Relaxed structures from a DFT study of the etch step (*O)2SiF2 + HF(g) + H2O(g) → (*O)SiF3 + *OH + H2O(g) (HF breaking the Si-O back bond, with H2O as the proton's relay; once the site has reacted with 1 HF) on amorphous SiO2 with 1.4 free OH per nm²

They can include metastable forms, forms that only their symmetry keeps from distorting, and reference structures, such as a clean host or a free molecule. Many lattices were held, and may come from another functional. Learned potentials proposed many of the starting structures, and made any amorphous part.

A slab (3 F, 11 H, 58 O and 29 Si atoms), relaxed in r2SCAN+rVV10 with the first 34 atoms held:
101
Lattice="12.0481 0 0 -0.1842 12.0409 0 0 0 25" pbc="T T F"
H 6.495 8.504 6
H 1.397 2.37 6.221
H 5.891 4.253 6.189
H 11.44 11.547 6.235
O 0.269 11.591 6.618
O 0.771 2.226 6.933
O 8.161 3.645 7.092
H 10.633 4.226 7.212
Si 6.606 3.958 7.436
Si 6.571 8.685 7.449
Si 0.771 0.764 7.654
O 7.192 10.182 7.744
H 2.94 4.14 7.884
Si 9.444 3.98 8.027
O 5.941 2.668 8.148
O 7.549 7.546 8.092
O 5.076 8.57 8.086
O 2.237 0.405 8.21
O 6.488 5.182 8.481
O 9.145 0.083 8.704
O 11.695 0.874 8.784
O 9.067 5.368 8.81
O 3.884 10.753 8.875
O 9.703 2.679 8.951
Si 7.654 6.183 8.968
Si 7.948 10.878 9.001
Si 3.326 0.06 9.347
Si 10.2 1.178 9.301
Si 4.285 9.267 9.312
O 8.806 9.659 9.647
O 2.968 8.441 9.835
O 6.863 11.426 10.101
O 5.329 9.28 10.562
O 2.308 11.819 10.685
Si 2.988 4.262 9.358
O 3 5.862 9.474
O 4.479 1.144 9.645
Si 5.364 2.488 9.658
O 4.374 3.708 10.011
O 1.772 3.575 10.214
O 7.363 6.425 10.535
Si 2.848 7.014 10.568
O 6.576 2.469 10.757
O 10.324 1.042 10.886
Si 9.21 9.491 11.221
O 1.4 6.778 11.272
O 4.139 7.015 11.563
O 10.669 10.064 11.6
O 9.057 3.15 11.719
O 9.048 7.98 11.726
Si 7.073 11.503 11.692
O 11.76 3.095 11.827
Si 1.33 3.274 11.763
Si 5.001 8.365 11.899
Si 10.404 2.238 11.99
Si 7.606 2.497 12.005
Si 7.717 7.068 11.977
O 8.133 10.364 12.051
Si 2.052 0.256 12.184
O 8.001 0.856 12.273
O 2.053 1.895 12.265
O 6.44 7.95 12.46
O 0.347 11.822 12.52
O 5.751 11.498 12.599
O 1.72 4.591 12.667
Si 1.208 6.151 12.765
O 4.069 9.233 12.875
Si 11.36 10.661 12.947
O 8.069 5.987 13.105
O 2.862 11.596 13.266
O 10.276 1.465 13.381
O 6.992 3.02 13.387
O 11.776 6.156 13.438
O 0.146 9.443 13.625
O 1.99 7.286 13.653
Si 9.123 0.415 14.005
Si 3.551 10.29 13.973
O 10.126 11.174 13.976
Si 6.03 11.661 14.239
Si 1.246 8.526 14.434
O 7.643 11.348 14.391
Si 8.469 6.212 14.692
O 5.952 1.107 14.784
F 9.259 4.742 14.765
F 7.709 7.728 14.765
Si 7.068 2.297 14.876
O 2.43 9.536 14.895
O 4.857 10.722 14.857
O 8.525 1.565 15.031
Si 11.455 6.474 15.026
H 9.701 10.067 14.997
O 9.914 7.021 15.094
H 8.413 9.233 15.433
O 0.329 7.74 15.527
H 9.74 8.432 15.453
O 9.357 9.384 15.668
H 11.134 4.495 15.909
F 7.478 5.741 15.889
O 11.764 5.222 15.984
O 6.679 3.246 16.083
H 7.009 4.158 16.119

A slab (3 F, 11 H, 58 O and 29 Si atoms), relaxed in r2SCAN+rVV10 with the first 34 atoms held:
101
Lattice="12.0481 0 0 -0.1842 12.0409 0 0 0 25" pbc="T T F"
H 6.495 8.504 6
H 1.397 2.37 6.221
H 5.891 4.253 6.189
H 11.44 11.547 6.235
O 0.269 11.591 6.618
O 0.771 2.226 6.933
O 8.161 3.645 7.092
H 10.633 4.226 7.212
Si 6.606 3.958 7.436
Si 6.571 8.685 7.449
Si 0.771 0.764 7.654
O 7.192 10.182 7.744
H 2.94 4.14 7.884
Si 9.444 3.98 8.027
O 5.941 2.668 8.148
O 7.549 7.546 8.092
O 5.076 8.57 8.086
O 2.237 0.405 8.21
O 6.488 5.182 8.481
O 9.145 0.083 8.704
O 11.695 0.874 8.784
O 9.067 5.368 8.81
O 3.884 10.753 8.875
O 9.703 2.679 8.951
Si 7.654 6.183 8.968
Si 7.948 10.878 9.001
Si 3.326 0.06 9.347
Si 10.2 1.178 9.301
Si 4.285 9.267 9.312
O 8.806 9.659 9.647
O 2.968 8.441 9.835
O 6.863 11.426 10.101
O 5.329 9.28 10.562
O 2.308 11.819 10.685
Si 2.931 4.266 9.358
O 2.949 5.866 9.484
O 4.486 1.15 9.654
Si 5.342 2.522 9.664
O 4.317 3.716 9.995
O 1.718 3.576 10.224
O 7.352 6.443 10.532
Si 2.85 7.018 10.584
O 6.514 2.649 10.804
O 10.31 1.021 10.884
Si 9.248 9.525 11.224
O 1.426 6.802 11.329
O 4.173 7.014 11.545
O 9.059 3.159 11.727
O 9.051 8.003 11.707
O 10.706 10.06 11.651
Si 7.09 11.525 11.677
Si 1.309 3.257 11.783
O 11.745 3.029 11.893
Si 7.718 7.123 11.943
Si 5.002 8.379 11.901
Si 10.367 2.196 12
Si 7.586 2.528 12.017
O 8.205 10.437 12.043
Si 2.07 0.249 12.196
O 7.871 0.919 12.154
O 2.076 1.891 12.266
O 6.456 7.996 12.491
O 5.793 11.377 12.612
O 0.369 11.826 12.558
O 1.693 4.577 12.682
Si 1.219 6.149 12.812
O 4.056 9.216 12.882
Si 11.421 10.627 13.006
O 7.983 6.033 13.107
O 2.895 11.59 13.277
O 10.181 1.391 13.373
O 7.15 3.013 13.502
O 11.781 6.195 13.451
O 0.283 9.416 13.573
O 2.051 7.232 13.721
Si 3.58 10.284 13.992
O 10.265 11.132 14.118
Si 9.255 0.289 14.193
Si 6.095 11.587 14.225
O 7.717 11.298 14.387
Si 1.314 8.503 14.463
O 6.042 1.046 14.745
Si 7.585 6.08 14.658
F 6.145 5.423 14.816
O 9.86 7.317 14.806
Si 7.187 2.19 14.94
O 2.491 9.521 14.939
O 4.907 10.683 14.869
Si 11.325 6.657 14.974
O 8.623 1.44 15.212
F 7.339 7.497 15.3
H 9.649 8.079 15.422
F 8.515 5.152 15.522
O 0.351 7.773 15.543
H 9.783 10.03 15.607
O 11.383 5.396 15.979
H 6.267 3.857 16.072
H 10.566 4.912 16.119
H 8.417 9.578 16.108
O 6.847 3.102 16.207
O 9.361 9.429 16.243

A slab (3 F, 11 H, 58 O and 29 Si atoms), relaxed in r2SCAN+rVV10 with the first 34 atoms held:
101
Lattice="12.0481 0 0 -0.1842 12.0409 0 0 0 25" pbc="T T F"
H 6.495 8.504 6
H 1.397 2.37 6.221
H 5.891 4.253 6.189
H 11.44 11.547 6.235
O 0.269 11.591 6.618
O 0.771 2.226 6.933
O 8.161 3.645 7.092
H 10.633 4.226 7.212
Si 6.606 3.958 7.436
Si 6.571 8.685 7.449
Si 0.771 0.764 7.654
O 7.192 10.182 7.744
H 2.94 4.14 7.884
Si 9.444 3.98 8.027
O 5.941 2.668 8.148
O 7.549 7.546 8.092
O 5.076 8.57 8.086
O 2.237 0.405 8.21
O 6.488 5.182 8.481
O 9.145 0.083 8.704
O 11.695 0.874 8.784
O 9.067 5.368 8.81
O 3.884 10.753 8.875
O 9.703 2.679 8.951
Si 7.654 6.183 8.968
Si 7.948 10.878 9.001
Si 3.326 0.06 9.347
Si 10.2 1.178 9.301
Si 4.285 9.267 9.312
O 8.806 9.659 9.647
O 2.968 8.441 9.835
O 6.863 11.426 10.101
O 5.329 9.28 10.562
O 2.308 11.819 10.685
Si 2.93 4.269 9.361
O 2.943 5.868 9.492
O 4.486 1.15 9.655
Si 5.342 2.523 9.666
O 4.318 3.718 9.994
O 1.718 3.583 10.231
O 7.339 6.449 10.527
Si 2.845 7.022 10.592
O 6.508 2.65 10.816
O 10.309 1.018 10.884
Si 9.256 9.518 11.221
O 1.424 6.811 11.344
O 4.17 7.019 11.552
O 10.719 10.043 11.635
O 9.059 3.156 11.719
O 9.046 7.997 11.704
Si 7.098 11.519 11.675
Si 1.304 3.264 11.789
O 11.741 3.031 11.891
Si 7.709 7.126 11.936
Si 4.999 8.383 11.902
Si 10.367 2.193 12.001
Si 7.591 2.522 12.02
O 8.214 10.434 12.04
Si 2.069 0.254 12.195
O 7.871 0.913 12.154
O 2.074 1.898 12.268
O 6.452 8.001 12.495
O 0.37 11.827 12.548
O 5.804 11.366 12.615
O 1.67 4.586 12.695
Si 1.206 6.162 12.829
O 4.054 9.225 12.881
Si 11.428 10.617 12.993
O 7.953 6.014 13.085
O 2.9 11.602 13.278
O 10.177 1.404 13.381
O 7.182 2.999 13.519
O 11.767 6.232 13.468
O 0.319 9.416 13.537
O 2.054 7.229 13.743
Si 3.583 10.294 13.991
O 10.272 11.12 14.081
Si 9.291 0.267 14.201
Si 6.106 11.576 14.224
O 7.73 11.275 14.393
Si 1.325 8.519 14.464
Si 7.5 6.012 14.618
O 6.063 1.035 14.748
F 6.081 5.321 14.755
O 9.858 7.453 14.759
O 2.503 9.532 14.946
O 4.914 10.682 14.872
Si 7.222 2.164 14.951
Si 11.293 6.746 14.973
O 8.646 1.404 15.234
F 7.249 7.412 15.287
H 9.601 8.2 15.363
F 8.49 5.15 15.48
O 0.353 7.819 15.554
H 8.481 9.947 15.598
O 11.293 5.506 16.008
H 6.2 3.735 16.124
H 10.49 4.981 16.059
O 6.89 3.073 16.226
O 9.002 9.468 16.265
H 8.348 9.106 16.872

A slab (3 F, 11 H, 58 O and 29 Si atoms), relaxed in r2SCAN+rVV10 with the first 34 atoms held:
101
Lattice="12.0481 0 0 -0.1842 12.0409 0 0 0 25" pbc="T T F"
H 6.495 8.504 6
H 1.397 2.37 6.221
H 5.891 4.253 6.189
H 11.44 11.547 6.235
O 0.269 11.591 6.618
O 0.771 2.226 6.933
O 8.161 3.645 7.092
H 10.633 4.226 7.212
Si 6.606 3.958 7.436
Si 6.571 8.685 7.449
Si 0.771 0.764 7.654
O 7.192 10.182 7.744
H 2.94 4.14 7.884
Si 9.444 3.98 8.027
O 5.941 2.668 8.148
O 7.549 7.546 8.092
O 5.076 8.57 8.086
O 2.237 0.405 8.21
O 6.488 5.182 8.481
O 9.145 0.083 8.704
O 11.695 0.874 8.784
O 9.067 5.368 8.81
O 3.884 10.753 8.875
O 9.703 2.679 8.951
Si 7.654 6.183 8.968
Si 7.948 10.878 9.001
Si 3.326 0.06 9.347
Si 10.2 1.178 9.301
Si 4.285 9.267 9.312
O 8.806 9.659 9.647
O 2.968 8.441 9.835
O 6.863 11.426 10.101
O 5.329 9.28 10.562
O 2.308 11.819 10.685
Si 2.931 4.268 9.357
O 2.948 5.867 9.489
O 4.483 1.151 9.655
Si 5.338 2.524 9.656
O 4.315 3.716 9.995
O 1.717 3.57 10.215
O 7.365 6.447 10.534
Si 2.852 7.021 10.589
O 6.527 2.661 10.768
O 10.336 1.042 10.885
Si 9.234 9.543 11.228
O 1.437 6.792 11.35
O 4.172 7.022 11.554
O 10.68 10.11 11.641
O 9.077 3.18 11.7
O 9.068 8.018 11.718
Si 7.082 11.539 11.678
Si 1.33 3.262 11.781
O 11.767 3.047 11.913
Si 7.746 7.114 11.948
Si 5.023 8.373 11.908
Si 10.381 2.217 12.004
Si 7.608 2.531 11.965
O 8.153 10.41 12.048
O 7.905 0.929 12.094
Si 2.067 0.255 12.19
O 2.103 1.899 12.272
O 6.467 7.952 12.502
O 5.777 11.464 12.618
O 0.363 11.859 12.553
O 1.763 4.571 12.672
Si 1.278 6.134 12.839
O 4.1 9.23 12.9
Si 11.398 10.668 13.001
O 8.122 6.015 13.066
O 2.899 11.608 13.273
O 10.168 1.433 13.382
O 7.125 3.003 13.435
O 11.85 6.111 13.514
O 0.28 9.447 13.522
O 2.049 7.276 13.727
Si 3.585 10.3 13.991
O 10.257 11.166 14.102
Si 9.268 0.314 14.212
Si 6.088 11.646 14.234
Si 1.285 8.546 14.437
O 7.705 11.367 14.363
Si 8.717 5.804 14.533
F 9.254 4.324 14.638
H 3.874 2.565 14.654
O 6.029 1.103 14.795
Si 7.202 2.24 14.893
O 4.03 3.472 14.94
O 2.473 9.552 14.924
O 4.897 10.739 14.873
O 9.859 6.832 14.983
Si 11.463 6.519 15.069
O 8.615 1.486 15.218
H 2.9 4.313 15.354
H 4.818 3.439 15.511
O 0.278 7.842 15.507
F 2.178 4.932 15.61
F 7.526 5.878 15.581
O 6.69 3.236 16.058
H 7.072 4.118 16.149
O 11.638 5.318 16.116
H 0.493 4.971 16.191

A slab (3 F, 11 H, 58 O and 29 Si atoms), relaxed in r2SCAN+rVV10 with the first 34 atoms held:
101
Lattice="12.0481 0 0 -0.1842 12.0409 0 0 0 25" pbc="T T F"
H 6.495 8.504 6
H 1.397 2.37 6.221
H 5.891 4.253 6.189
H 11.44 11.547 6.235
O 0.269 11.591 6.618
O 0.771 2.226 6.933
O 8.161 3.645 7.092
H 10.633 4.226 7.212
Si 6.606 3.958 7.436
Si 6.571 8.685 7.449
Si 0.771 0.764 7.654
O 7.192 10.182 7.744
H 2.94 4.14 7.884
Si 9.444 3.98 8.027
O 5.941 2.668 8.148
O 7.549 7.546 8.092
O 5.076 8.57 8.086
O 2.237 0.405 8.21
O 6.488 5.182 8.481
O 9.145 0.083 8.704
O 11.695 0.874 8.784
O 9.067 5.368 8.81
O 3.884 10.753 8.875
O 9.703 2.679 8.951
Si 7.654 6.183 8.968
Si 7.948 10.878 9.001
Si 3.326 0.06 9.347
Si 10.2 1.178 9.301
Si 4.285 9.267 9.312
O 8.806 9.659 9.647
O 2.968 8.441 9.835
O 6.863 11.426 10.101
O 5.329 9.28 10.562
O 2.308 11.819 10.685
Si 2.927 4.268 9.356
O 2.953 5.867 9.487
O 4.485 1.15 9.653
Si 5.336 2.523 9.655
O 4.309 3.713 9.999
O 1.709 3.575 10.209
O 7.367 6.441 10.536
Si 2.851 7.021 10.587
O 6.524 2.667 10.769
O 10.338 1.05 10.885
Si 9.233 9.542 11.229
O 1.433 6.791 11.341
O 4.171 7.018 11.554
O 10.679 10.111 11.644
O 9.073 3.185 11.715
O 9.068 8.017 11.716
Si 7.081 11.54 11.679
Si 1.328 3.262 11.778
O 11.764 3.06 11.919
Si 7.748 7.111 11.949
Si 5.023 8.372 11.908
Si 10.382 2.222 12.006
Si 7.604 2.529 11.966
O 8.15 10.408 12.049
O 7.909 0.93 12.086
Si 2.069 0.256 12.192
O 2.099 1.9 12.256
O 6.468 7.95 12.499
O 5.778 11.474 12.62
O 0.363 11.861 12.553
O 1.783 4.574 12.661
Si 1.276 6.134 12.831
O 4.105 9.228 12.902
Si 11.401 10.668 13.003
O 8.123 6.016 13.072
O 2.896 11.596 13.265
O 10.172 1.433 13.381
O 7.094 2.996 13.432
O 11.852 6.1 13.508
O 0.28 9.446 13.523
O 2.051 7.276 13.714
H 4.6 4.286 13.94
Si 3.587 10.3 13.991
O 10.26 11.167 14.105
Si 9.273 0.315 14.213
Si 6.085 11.655 14.238
Si 1.29 8.544 14.434
O 7.707 11.377 14.361
Si 8.656 5.883 14.576
O 6.034 1.107 14.808
F 9.108 4.381 14.791
O 4.524 4.695 14.809
Si 7.205 2.236 14.897
O 2.478 9.546 14.924
O 4.9 10.739 14.872
O 9.865 6.856 14.973
Si 11.46 6.518 15.059
O 8.626 1.495 15.217
H 3.129 4.814 15.313
H 5.204 4.269 15.362
O 0.288 7.83 15.502
F 2.198 4.948 15.595
F 7.465 6.111 15.584
O 6.733 3.271 16.05
O 11.618 5.316 16.111
H 0.472 4.987 16.229
H 7.38 3.882 16.413

A slab (3 F, 11 H, 58 O and 29 Si atoms), relaxed in r2SCAN+rVV10 with the first 34 atoms held:
101
Lattice="12.0481 0 0 -0.1842 12.0409 0 0 0 25" pbc="T T F"
H 6.495 8.504 6
H 1.397 2.37 6.221
H 5.891 4.253 6.189
H 11.44 11.547 6.235
O 0.269 11.591 6.618
O 0.771 2.226 6.933
O 8.161 3.645 7.092
H 10.633 4.226 7.212
Si 6.606 3.958 7.436
Si 6.571 8.685 7.449
Si 0.771 0.764 7.654
O 7.192 10.182 7.744
H 2.94 4.14 7.884
Si 9.444 3.98 8.027
O 5.941 2.668 8.148
O 7.549 7.546 8.092
O 5.076 8.57 8.086
O 2.237 0.405 8.21
O 6.488 5.182 8.481
O 9.145 0.083 8.704
O 11.695 0.874 8.784
O 9.067 5.368 8.81
O 3.884 10.753 8.875
O 9.703 2.679 8.951
Si 7.654 6.183 8.968
Si 7.948 10.878 9.001
Si 3.326 0.06 9.347
Si 10.2 1.178 9.301
Si 4.285 9.267 9.312
O 8.806 9.659 9.647
O 2.968 8.441 9.835
O 6.863 11.426 10.101
O 5.329 9.28 10.562
O 2.308 11.819 10.685
Si 2.929 4.264 9.357
O 2.956 5.865 9.491
O 4.482 1.153 9.651
Si 5.34 2.522 9.658
O 4.316 3.717 10.002
O 1.713 3.58 10.218
O 7.352 6.436 10.534
Si 2.843 7.024 10.58
O 6.52 2.665 10.78
O 10.335 1.039 10.883
Si 9.233 9.535 11.228
O 1.424 6.807 11.329
O 4.169 7.014 11.556
O 10.678 10.102 11.644
O 9.07 3.171 11.715
O 9.069 8.007 11.702
Si 7.078 11.529 11.682
Si 1.317 3.259 11.782
O 11.755 3.053 11.91
Si 7.753 7.1 11.948
Si 5.031 8.38 11.912
Si 10.377 2.208 12.007
Si 7.605 2.514 11.977
O 8.146 10.395 12.046
O 7.909 0.918 12.093
Si 2.064 0.251 12.194
O 2.088 1.897 12.256
O 6.472 7.946 12.494
O 5.773 11.461 12.618
O 0.36 11.852 12.551
O 1.731 4.585 12.669
H 4.691 5.519 12.744
Si 1.228 6.146 12.809
O 4.094 9.215 12.901
O 8.145 5.995 13.048
Si 11.396 10.661 13.005
H 5.708 4.405 13.202
O 2.888 11.585 13.265
O 10.182 1.421 13.382
O 7.09 2.999 13.436
O 11.788 6.156 13.45
O 5.18 5.16 13.498
O 0.282 9.437 13.521
O 2.026 7.238 13.734
Si 3.585 10.295 13.995
O 10.257 11.158 14.104
Si 9.264 0.308 14.216
Si 6.085 11.654 14.24
Si 1.282 8.534 14.44
O 7.705 11.362 14.355
Si 8.635 5.891 14.573
O 6.04 1.104 14.798
F 9.21 4.426 14.769
Si 7.199 2.252 14.941
H 4.75 4.93 14.948
O 2.477 9.527 14.921
O 4.897 10.733 14.868
Si 11.418 6.551 15.017
O 9.827 6.901 14.961
O 8.627 1.489 15.203
F 7.428 6.133 15.535
O 0.269 7.824 15.5
F 4.652 4.651 15.871
H 11.226 4.542 15.979
O 11.753 5.345 16.029
O 6.931 3.291 16.108
H 6.092 3.797 16.142

A slab (3 F, 11 H, 58 O and 29 Si atoms), relaxed in r2SCAN+rVV10 with the first 34 atoms held:
101
Lattice="12.0481 0 0 -0.1842 12.0409 0 0 0 25" pbc="T T F"
H 6.495 8.504 6
H 1.397 2.37 6.221
H 5.891 4.253 6.189
H 11.44 11.547 6.235
O 0.269 11.591 6.618
O 0.771 2.226 6.933
O 8.161 3.645 7.092
H 10.633 4.226 7.212
Si 6.606 3.958 7.436
Si 6.571 8.685 7.449
Si 0.771 0.764 7.654
O 7.192 10.182 7.744
H 2.94 4.14 7.884
Si 9.444 3.98 8.027
O 5.941 2.668 8.148
O 7.549 7.546 8.092
O 5.076 8.57 8.086
O 2.237 0.405 8.21
O 6.488 5.182 8.481
O 9.145 0.083 8.704
O 11.695 0.874 8.784
O 9.067 5.368 8.81
O 3.884 10.753 8.875
O 9.703 2.679 8.951
Si 7.654 6.183 8.968
Si 7.948 10.878 9.001
Si 3.326 0.06 9.347
Si 10.2 1.178 9.301
Si 4.285 9.267 9.312
O 8.806 9.659 9.647
O 2.968 8.441 9.835
O 6.863 11.426 10.101
O 5.329 9.28 10.562
O 2.308 11.819 10.685
Si 2.933 4.26 9.354
O 2.939 5.861 9.475
O 4.482 1.151 9.653
Si 5.342 2.521 9.659
O 4.317 3.715 9.995
O 1.717 3.566 10.215
O 7.386 6.436 10.54
Si 2.853 7.016 10.571
O 6.526 2.644 10.779
O 10.328 1.037 10.883
Si 9.235 9.534 11.226
O 1.426 6.804 11.32
O 4.162 7.006 11.542
O 10.69 10.094 11.641
O 9.062 3.168 11.73
O 9.072 8.015 11.72
Si 7.082 11.532 11.682
Si 1.32 3.247 11.775
O 11.754 3.048 11.907
Si 5.016 8.359 11.898
Si 10.372 2.21 12.002
Si 7.587 2.526 11.999
Si 7.75 7.11 11.962
O 8.176 10.423 12.045
O 7.9 0.921 12.128
Si 2.076 0.244 12.196
O 2.083 1.886 12.266
O 6.452 7.93 12.472
O 5.786 11.428 12.627
O 0.374 11.83 12.561
O 1.736 4.568 12.667
Si 1.247 6.13 12.788
O 4.078 9.2 12.891
Si 11.404 10.65 12.996
O 8.14 6.014 13.081
O 2.895 11.575 13.27
O 10.206 1.397 13.371
O 11.802 6.132 13.436
O 7.089 3.002 13.459
O 0.242 9.415 13.567
O 2.02 7.225 13.733
Si 3.589 10.275 13.989
O 10.26 11.148 14.117
Si 9.245 0.318 14.189
Si 6.096 11.611 14.248
Si 1.282 8.513 14.444
O 7.722 11.337 14.368
F 9.273 4.368 14.65
Si 8.677 5.849 14.575
O 6.045 1.059 14.811
F 7.782 8.274 14.77
Si 7.172 2.233 14.924
O 2.468 9.516 14.919
O 4.898 10.699 14.873
Si 11.5 6.453 15.022
O 9.906 6.76 15.085
O 8.619 1.489 15.181
H 8.415 8.75 15.354
O 0.28 7.779 15.518
H 9.892 10.001 15.482
F 7.504 5.81 15.634
H 11.473 4.407 15.91
O 11.943 5.242 15.99
O 6.778 3.191 16.136
H 6.922 4.141 16.098
O 9.445 9.468 16.168
H 10.102 8.824 16.457

A slab (3 F, 9 H, 57 O and 29 Si atoms), relaxed in r2SCAN+rVV10 with the first 34 atoms held:
98
Lattice="12.0481 0 0 -0.1842 12.0409 0 0 0 25" pbc="T T F"
H 6.495 8.504 6
H 1.397 2.37 6.221
H 5.891 4.253 6.189
H 11.44 11.547 6.235
O 0.269 11.591 6.618
O 0.771 2.226 6.933
O 8.161 3.645 7.092
H 10.633 4.226 7.212
Si 6.606 3.958 7.436
Si 6.571 8.685 7.449
Si 0.771 0.764 7.654
O 7.192 10.182 7.744
H 2.94 4.14 7.884
Si 9.444 3.98 8.027
O 5.941 2.668 8.148
O 7.549 7.546 8.092
O 5.076 8.57 8.086
O 2.237 0.405 8.21
O 6.488 5.182 8.481
O 9.145 0.083 8.704
O 11.695 0.874 8.784
O 9.067 5.368 8.81
O 3.884 10.753 8.875
O 9.703 2.679 8.951
Si 7.654 6.183 8.968
Si 7.948 10.878 9.001
Si 3.326 0.06 9.347
Si 10.2 1.178 9.301
Si 4.285 9.267 9.312
O 8.806 9.659 9.647
O 2.968 8.441 9.835
O 6.863 11.426 10.101
O 5.329 9.28 10.562
O 2.308 11.819 10.685
Si 2.931 4.275 9.359
O 2.941 5.873 9.495
O 4.482 1.154 9.655
Si 5.339 2.526 9.659
O 4.314 3.719 9.993
O 1.717 3.594 10.232
O 7.342 6.455 10.514
Si 2.841 7.028 10.593
O 6.52 2.669 10.785
O 10.346 1.05 10.883
Si 9.209 9.513 11.24
O 1.41 6.813 11.339
O 4.147 7.029 11.569
O 9.079 3.209 11.719
O 9.043 7.986 11.723
O 10.657 10.073 11.683
Si 7.086 11.547 11.68
Si 1.315 3.276 11.79
O 11.748 3.078 11.909
Si 5.03 8.366 11.909
O 7.951 0.932 12.046
Si 10.382 2.221 11.996
Si 7.609 2.52 11.974
Si 7.727 7.062 11.959
O 8.123 10.385 12.052
Si 2.067 0.256 12.191
O 2.066 1.902 12.266
O 6.457 7.912 12.504
O 0.37 11.824 12.549
O 5.791 11.548 12.638
O 1.695 4.597 12.701
H 8.645 5.211 12.789
Si 1.228 6.17 12.826
O 4.135 9.25 12.904
O 8.029 5.908 13.046
Si 11.403 10.644 13.021
O 2.905 11.611 13.264
O 10.192 1.444 13.379
O 7.189 2.986 13.461
O 11.791 6.205 13.511
O 0.281 9.427 13.576
O 2.052 7.261 13.726
Si 3.625 10.329 13.986
O 10.286 11.176 14.132
Si 9.303 0.328 14.235
Si 6.115 11.705 14.26
O 7.735 11.406 14.351
Si 1.34 8.554 14.461
O 6.099 1.137 14.89
O 2.525 9.559 14.923
O 4.923 10.782 14.875
Si 7.265 2.277 14.952
O 9.923 7.279 14.99
Si 11.423 6.666 15.051
F 7.556 8.329 15.068
O 8.693 1.505 15.249
O 0.4 7.823 15.576
Si 8.592 7.453 15.842
H 11.078 4.607 15.915
H 7.15 4.276 15.983
O 6.952 3.342 16.1
O 11.521 5.439 16.094
F 7.93 6.054 16.157
F 8.877 8.136 17.223

A slab (3 F, 9 H, 57 O and 29 Si atoms), relaxed in r2SCAN+rVV10 with the first 34 atoms held:
98
Lattice="12.0481 0 0 -0.1842 12.0409 0 0 0 25" pbc="T T F"
H 6.495 8.504 6
H 1.397 2.37 6.221
H 5.891 4.253 6.189
H 11.44 11.547 6.235
O 0.269 11.591 6.618
O 0.771 2.226 6.933
O 8.161 3.645 7.092
H 10.633 4.226 7.212
Si 6.606 3.958 7.436
Si 6.571 8.685 7.449
Si 0.771 0.764 7.654
O 7.192 10.182 7.744
H 2.94 4.14 7.884
Si 9.444 3.98 8.027
O 5.941 2.668 8.148
O 7.549 7.546 8.092
O 5.076 8.57 8.086
O 2.237 0.405 8.21
O 6.488 5.182 8.481
O 9.145 0.083 8.704
O 11.695 0.874 8.784
O 9.067 5.368 8.81
O 3.884 10.753 8.875
O 9.703 2.679 8.951
Si 7.654 6.183 8.968
Si 7.948 10.878 9.001
Si 3.326 0.06 9.347
Si 10.2 1.178 9.301
Si 4.285 9.267 9.312
O 8.806 9.659 9.647
O 2.968 8.441 9.835
O 6.863 11.426 10.101
O 5.329 9.28 10.562
O 2.308 11.819 10.685
Si 2.938 4.28 9.357
O 2.96 5.877 9.49
O 4.481 1.153 9.653
Si 5.336 2.523 9.653
O 4.318 3.719 9.995
O 1.724 3.606 10.231
O 7.337 6.445 10.52
Si 2.842 7.028 10.59
O 6.522 2.657 10.77
O 10.342 1.026 10.883
Si 9.208 9.511 11.243
O 1.404 6.809 11.319
O 4.14 7.035 11.578
O 9.087 3.18 11.651
O 9.036 7.989 11.737
O 10.659 10.068 11.681
Si 7.081 11.544 11.68
Si 1.314 3.284 11.784
Si 7.626 2.532 11.942
O 11.751 3.073 11.882
Si 5.025 8.374 11.912
Si 10.386 2.221 11.974
Si 7.73 7.055 11.964
O 7.922 0.936 12.097
O 8.132 10.398 12.055
Si 2.058 0.263 12.187
O 2.067 1.91 12.261
O 6.451 7.913 12.494
O 0.358 11.838 12.541
O 5.778 11.519 12.623
O 1.675 4.607 12.702
Si 1.21 6.184 12.811
O 4.138 9.258 12.916
Si 11.39 10.659 13.018
O 8.14 5.944 13.058
H 7.602 5.156 13.205
O 2.89 11.615 13.263
O 10.194 1.469 13.371
O 7.202 3.092 13.412
O 11.771 6.238 13.481
O 0.27 9.452 13.591
O 2.039 7.279 13.705
Si 3.615 10.34 13.99
O 10.257 11.199 14.11
Si 9.277 0.358 14.206
Si 6.096 11.728 14.238
O 7.713 11.43 14.366
Si 1.33 8.562 14.459
O 6.071 1.197 14.78
Si 7.236 2.329 14.895
O 2.521 9.562 14.927
O 4.905 10.822 14.879
Si 11.376 6.708 15.007
O 9.913 7.412 14.952
F 7.491 8.336 15.101
O 8.657 1.558 15.196
O 0.393 7.817 15.565
H 11.06 4.603 15.733
Si 8.579 7.469 15.813
O 6.859 3.37 16.045
O 11.373 5.46 16.032
H 7.263 4.241 16.103
F 7.98 6.022 16.053
F 8.834 8.078 17.233
